DFT results

According to r²SCAN, the (11-20) V4GaGeC2 surface (space group P-6m2) (t_film = 4.4 Å) has a work function of 3.9 eV.
At the r²SCAN level, Sr2AcYO4I2 (space group Amm2) (remark: doubtful) shows a harmonic average of the effective mass of holes over crystal directions of 1.887 mₑ.
At the r²SCAN level, an antimony-for-tin substitution in AgBiSnS4 (space group Imma) (1 out of 4) shows a cell parameter a of 7.779 Å, a lattice parameter b of 7.957 Å, a lattice parameter c of 11.19 Å, a doped-site bond distance d_avg, averaged over the 6 nearest neighbours of 2.672 Å and a relative change in volume per atom of 0.450 %.
According to BLYP, SnGe3Si10 (space group R3m) has a N(E) within ~0.4 eV of EF of 0.088 states/eV per atom.
At the HSE level, the (001) RbAuCdS2 surface (space group Pcca) (t_film = 10.4 Å) shows an E_surf of 0.5 J m⁻².
According to GGA-PBEsol, a neutral titanium vacancy defect (site 1 of 3) in Ti5ZnAl4 (space group P4/mmm) (40-atom supercell, referenced to the pure elements) has a ΔEf of 1.9 eV.
According to GGA-PBEsol, the (100) RbClF surface (space group I4/mmm) (t_film = 7.9 Å) has an electron affinity χ of 3.1 eV.
At the HSE level, Y substituting for Zr in Zr4RhGe (space group I422) (1 in 16) shows a N(E) within ~0.4 eV of EF of 0.724 states/eV per atom.